Computed values

At the CCSD(T)//ωB97X-D3(BJ) level, gaseous PdCpF (name: (cyclopentadienyl)fluoropalladium) (remark: not checked against measurements) shows an anion VDE of 2.69 eV. According to CCSD(T)//ωB97X-D3(BJ), gaseous TiF4(PH3) (name: tetrafluoro(phosphine)titanium) (remark: not checked against measurements; a large triples correction) has a VDE (fragmented anion, loosely held together) of 2.82 eV.